Calculated properties

gaseous RuF(CO), name: carbonylfluororuthenium / ωB97M-V//ωB97X-D3(BJ) (remark: not checked against measurements) / vertical electron affinity EA_v 1.98 eV / adiabatic electron affinity EA_ad 2.18 eV / vertical photodetachment energy of the anion 2.48 eV
gaseous Hf(SH), name: (sulfanyl)hafnium / ωB97M-V//ωB97X-D3(BJ) (remark: not checked against measurements; the neutral has a lower form) / vertical electron affinity EA_v 0.44 eV / AEA (anion rearranges) 2.66 eV
gaseous SiOClBr, name: bromochlorooxosilicon / PBE0-D3(BJ)//ωB97X-D3(BJ) (remark: not checked against measurements) / vertical electron affinity EA_v 0.57 eV / adiabatic electron affinity EA_ad 2.00 eV / vertical photodetachment energy of the anion 3.21 eV
gaseous RuCpMe, name: (cyclopentadienyl)(methyl)ruthenium / PBE0-D3(BJ)//ωB97X-D3(BJ) (remark: not checked against measurements; an electronic state is unsure) / vertical electron affinity EA_v 0.20 eV
gaseous CoI(CO)2, name: dicarbonyliodocobalt / ωB97M-V//ωB97X-D3(BJ) (remark: not checked against measurements; spin-contaminated; probably a little low, as the bonds to iodine come out too short) / vertical electron affinity EA_v 1.30 eV / vertical photodetachment energy of the anion 2.00 eV
gaseous GeHI3, name: triiodogermane / B2GP-PLYP-D3(BJ)//ωB97X-D3(BJ) (remark: not checked against measurements; probably a little low, as the bonds to iodine come out too short) / vertical electron affinity EA_v 1.03 eV / vertical photodetachment energy of the anion 2.76 eV
gaseous CF2BrI, name: bromodifluoroiodomethane / ωB97M-V//ωB97X-D3(BJ) (remark: not checked against measurements) / vertical electron affinity EA_v 0.31 eV / adiabatic electron affinity EA_ad 1.50 eV / vertical photodetachment energy of the anion 2.84 eV
gaseous Ti(NMe2)2, name: bis(dimethylamido)titanium / ωB97M-V//ωB97X-D3(BJ) (remark: not checked against measurements; spin-contaminated) / vertical electron affinity EA_v 0.27 eV
gaseous ReI3, name: rhenium triiodide / PBE0-D3(BJ)//ωB97X-D3(BJ) (remark: not checked against measurements; probably a little low, as the bonds to iodine come out too short) / vertical electron affinity EA_v 2.37 eV / vertical photodetachment energy of the anion 3.08 eV
gaseous WI2, name: tungsten diiodide / ωB97M-V//ωB97X-D3(BJ) (remark: not checked against measurements; probably a little low, as the bonds to iodine come out too short) / vertical electron affinity EA_v 1.93 eV / vertical photodetachment energy of the anion 2.36 eV
gaseous Co(CO)2, name: dicarbonylcobalt / B2GP-PLYP-D3(BJ)//ωB97X-D3(BJ) (remark: not checked against measurements; the double hybrid and the other functionals disagree; spin-contaminated) / vertical electron affinity EA_v -0.65 eV
gaseous GaHI2, name: hydridodiiodogallium / ωB97M-V//ωB97X-D3(BJ) (remark: not checked against measurements; probably a little low, as the bonds to iodine come out too short) / vertical electron affinity EA_v 0.48 eV / vertical photodetachment energy of the anion 2.58 eV
gaseous Co(NMe2)2, name: bis(dimethylamido)cobalt / PBE0-D3(BJ)//ωB97X-D3(BJ) (remark: not checked against measurements; not a one-electron transition, so may not be a spectrum's first strong band) / vertical electron affinity EA_v 0.84 eV / vertical photodetachment energy of the anion 0.98 eV
gaseous SiCl2I2, name: dichlorodiiodosilane / B2GP-PLYP-D3(BJ)//ωB97X-D3(BJ) (remark: not checked against measurements) / vertical electron affinity EA_v 0.23 eV / adiabatic electron affinity EA_ad 1.47 eV / vertical photodetachment energy of the anion 2.66 eV
gaseous RhOI2, name: diiodooxorhodium / B2GP-PLYP-D3(BJ)//ωB97X-D3(BJ) (remark: not checked against measurements; probably a little low, as the bonds to iodine come out too short) / vertical electron affinity EA_v 2.63 eV
gaseous GeFI2, name: fluorodiiodogermyl radical / ωB97M-V//ωB97X-D3(BJ) (remark: not checked against measurements; probably a little low, as the bonds to iodine come out too short) / vertical electron affinity EA_v 2.99 eV / vertical photodetachment energy of the anion 4.09 eV
gaseous CoI2, name: cobalt diiodide / PBE0-D3(BJ)//ωB97X-D3(BJ) (remark: not checked against measurements; probably a little low, as the bonds to iodine come out too short) / vertical electron affinity EA_v 2.68 eV / vertical photodetachment energy of the anion 2.78 eV
gaseous CoCl2Br, name: bromodichlorocobalt / B2GP-PLYP-D3(BJ)//ωB97X-D3(BJ) (remark: not checked against measurements; not a one-electron transition, so may not be a spectrum's first strong band) / vertical electron affinity EA_v 4.12 eV / vertical photodetachment energy of the anion 4.89 eV
gaseous Mn2(CO)10, name: dimanganese decacarbonyl / B2GP-PLYP-D3(BJ)//ωB97X-D3(BJ) (remark: not checked against measurements; the double hybrid and the other functionals disagree; spin-contaminated) / vertical electron affinity EA_v -1.42 eV / adiabatic electron affinity EA_ad 0.62 eV / vertical photodetachment energy of the anion 1.40 eV
gaseous RhOI, name: iodooxorhodium / r2SCAN-D4//ωB97X-D3(BJ) (remark: not checked against measurements; probably a little low, as the bonds to iodine come out too short) / vertical electron affinity EA_v 2.32 eV / vertical photodetachment energy of the anion 3.10 eV
gaseous LaF, name: lanthanum monofluoride / B2GP-PLYP-D3(BJ)//ωB97X-D3(BJ) (remark: not checked against measurements) / vertical electron affinity EA_v 0.67 eV
gaseous Ni(C2H4)(CO), name: carbonyl(ethylene)nickel / PBE0-D3(BJ)//ωB97X-D3(BJ) (remark: not checked against measurements) / vertical electron affinity EA_v 0.32 eV
gaseous MnI(CO)4, name: tetracarbonyliodomanganese / ωB97M-V//ωB97X-D3(BJ) (remark: not checked against measurements; probably a little low, as the bonds to iodine come out too short) / vertical electron affinity EA_v 2.01 eV / vertical photodetachment energy of the anion 2.55 eV
gaseous CrBr4, name: chromium tetrabromide / r2SCAN-D4//ωB97X-D3(BJ) (remark: not checked against measurements) / vertical electron affinity EA_v 3.01 eV / adiabatic electron affinity EA_ad 3.62 eV / vertical photodetachment energy of the anion 4.04 eV
gaseous Ru(OAc), name: (acetato)ruthenium / CCSD(T)//ωB97X-D3(BJ) (remark: not checked against measurements; not a one-electron transition, so may not be a spectrum's first strong band) / vertical electron affinity EA_v 1.05 eV / vertical photodetachment energy of the anion 1.42 eV
gaseous MoI4, name: molybdenum tetraiodide / CCSD(T)//ωB97X-D3(BJ) (remark: not checked against measurements; probably a little low, as the bonds to iodine come out too short) / vertical electron affinity EA_v 2.38 eV / vertical photodetachment energy of the anion 3.25 eV
gaseous CoMe(CO)3, name: tricarbonyl(methyl)cobalt / B2GP-PLYP-D3(BJ)//ωB97X-D3(BJ) (remark: not checked against measurements; the double hybrid and the other functionals disagree; a ground state's spin is unsure; spin-contaminated) / vertical electron affinity EA_v 0.15 eV / adiabatic electron affinity EA_ad 0.38 eV
gaseous SnHI2, name: hydridodiiodotin / ωB97M-V//ωB97X-D3(BJ) (remark: not checked against measurements; probably a little low, as the bonds to iodine come out too short) / vertical electron affinity EA_v 2.56 eV / vertical photodetachment energy of the anion 3.65 eV
gaseous RhI4, name: rhodium tetraiodide / r2SCAN-D4//ωB97X-D3(BJ) (remark: not checked against measurements; probably a little low, as the bonds to iodine come out too short) / vertical electron affinity EA_v 3.41 eV
gaseous MnF4, name: manganese tetrafluoride / B2GP-PLYP-D3(BJ)//ωB97X-D3(BJ) (remark: not checked against measurements) / vertical electron affinity EA_v 3.86 eV / adiabatic electron affinity EA_ad 5.16 eV
gaseous AlBrI2, name: bromodiiodoaluminium / r2SCAN-D4//ωB97X-D3(BJ) (remark: not checked against measurements) / vertical electron affinity EA_v 0.43 eV / adiabatic electron affinity EA_ad 1.81 eV / vertical photodetachment energy of the anion 2.75 eV
gaseous MoCl4I, name: tetrachloroiodomolybdenum / B2GP-PLYP-D3(BJ)//ωB97X-D3(BJ) (remark: not checked against measurements; probably a little low, as the bonds to iodine come out too short) / vertical electron affinity EA_v 3.52 eV